Computed values

beta-Si3N4 (P63/m), Os on Si's site, net spin 2 μB at charge +2 and 1 μB at charge +1
functional: HSE06
remark: the spin is unsure
ΔQ (+2/+1): 0.85 amu^½ Å
peak atomic displacement for the +2/+1 charge-state pair: 0.04 Å

silicon (Si), interstitial Nb (Nb_i), total magnetic moment 1 μB for q = 0 and 0 μB for q = -1
functional: HISS
ΔQ (0/-1): 1.00 amu^½ Å
peak atomic displacement for the 0/-1 charge-state pair: 0.07 Å

4H-SiC (P63mc), Rh on Si's site, on the hexagonal site of Si, net spin 2 μB at charge -1 and 3 μB at charge -2
functional: DD-r2SCAN
ΔQ (-1/-2): 0.60 amu^½ Å
peak atomic displacement for the -1/-2 charge-state pair: 0.08 Å

monoclinic HfO2 (P21/c), S on O's site, on the O site with 3 Hf neighbours at a mean 2.08 Å, net spin 1 μB at charge +5 and 0 μB at charge +4
functional: HISS
remark: it has rearranged away from the named sites; one charge is never the lowest (negative U); the same atoms are lower as another defect; an unsure charge correction
ΔQ (+5/+4): 4.59 amu^½ Å
peak atomic displacement for the +5/+4 charge-state pair: 0.39 Å

gallium(III) nitride (GaN), interstitial Ti (Ti_i), total magnetic moment 1 μB for q = +3 and 2 μB for q = +2
functional: HISS
ΔQ (+3/+2): 7.44 amu^½ Å
peak atomic displacement for the +3/+2 charge-state pair: 0.75 Å

α-quartz silicon dioxide, Ir incorporated on the Si sublattice (Ir_Si), total magnetic moment 2 μB for q = -1 and 1 μB for q = -2
functional: HISS
ΔQ (-1/-2): 3.24 amu^½ Å
peak atomic displacement for the -1/-2 charge-state pair: 0.39 Å

hydrogen interstitial near the heterointerface of an amorphous Hf0.5Zr0.5O2 film on amorphous SiO2, 0.1 Å inside a-Hf0.5Zr0.5O2 from interface 1, coordinated by 1 O (q = +1) or 1 Hf (q = -1)
functional: HSE06
remark: one site in one model; one charge is only metastable; its depth differs with its charge; this method missed its lab check; includes rebonding
ΔQ (+1/0): 5.4 amu^½ Å

IGZO (InGaZnO4) (P2/m), P incorporated on the O sublattice (P_O), ordered cation arrangement, O site bonded to 3 In and 1 Zn at 2.12 Å on average, net magnetization 1 μB (q = +4), 0 μB (q = +3)
functional: r2SCAN
remark: it has rearranged away from the named sites; one charge is never the lowest (negative U); an unsure charge correction
ΔQ (+4/+3): 7.81 amu^½ Å
peak atomic displacement for the +4/+3 charge-state pair: 0.88 Å